DFT results

- Ta2CH (P3m1, #156): r2SCAN bulk modulus B0 252 GPa
- Mg2GaPN4 (Pmn21): r2SCAN+U, scaled to measurement photoluminescence (PL) emission energy of divalent manganese from r2SCAN with a Hubbard U correction 1.91 eV